Computed values

| formula | space group | system | method | remark | substitution energy [eV] |
|---|---|---|---|---|---|
| PdSeS | P21/c | I substituting for Se, 1 in 8 | LAK | doubtful: it includes the strain energy of another functional's geometry | 0.96 |
| BaSr2Ti3O9 | P-3m1 | Sb substituting for Ti (site 1 of 2), 1 in 9 | revPBE | doubtful: it includes the strain energy of another functional's geometry | 7.10 |
| ZrCuSiAs | P4/nmm | Hf substituting for Zr, 1 in 8 | WC | doubtful: it includes the strain energy of another functional's geometry | 0.33 |
| triclinic Zr₃Hf₃C₂N₂ | P1, no. 1 | sulfur incorporated on the nitrogen sublattice (next to 4 Hf and 2 Zr), 1 in every 6 substituted | PET-OMat-S (machine-learned potential) | - | 1.44 |